rock salt CoO, transition: Néel by r2SCAN+U fit to orders, mean field => mean-field Néel temperature by the fit to orders 351 K
trigonal BiTeI (P3m1, trigonal) by HSE06 => theoretical least direct gap 1.73 eV [experiment: BiTeI (P-3m1): band gap 0.38 eV]
Ti2O (Pbcn) by r2SCAN => theoretical band gap 0.00 eV
cubic Rb2SeCl6 (Fm-3m, cubic) by PBE => energy of formation -1.18 eV per atom
CaSiB3 (Cmmm) by r2SCAN => density 2.59 g/cm³, energy above competing phases 21 meV/atom, cohesive energy 5.51 eV/atom, states at Fermi level 0.14 per eV per atom
tetragonal Bi2TiO5 (I4mm, tetragonal) by rev-vdW-DF2 => volume 17.2 Å³ per atom
hexagonal MnF3 (P6/m, hexagonal) by HSE06 => theoretical least direct gap 3.73 eV, density 2.95 g/cm³ [experiment: MnF3 (triclinic, distorted rhombohedral, P-1): density 3.66 g/cm³ (powder, X-ray diffraction)]
monoclinic S3O4Cl6 (C2, monoclinic) by r2SCAN+D4 => theoretical band gap 3.01 eV
trigonal GdZrTc4 (P-3m1, trigonal) by r2SCAN => theoretical band gap 0.00 eV
NaCaSb (P-62m) by HSE06 => theoretical band gap 1.52 eV
cubic MgPd2Sn (Fm-3m, cubic) by PBE => energy of formation -0.66 eV per atom
rhombohedral TlGeI3 (R3m, rhombohedral) by r2SCAN => net moment 0.00 μB per atom
c-Na3PSe4 by HSEsol => net moment 0.00 μB per atom
trigonal Cs2ThCl6 (P-3m1, trigonal) by PBE => net moment 0.00 μB per atom
monoclinic La2NiAu (P21/m, monoclinic) by r2SCAN => shear modulus 11 GPa, Young's modulus 31 GPa
cubic HfTiF6 (Fm-3m, cubic) by r2SCAN => density 4.09 g/cm³, energy above competing phases 55 meV/atom, cohesive energy 5.76 eV/atom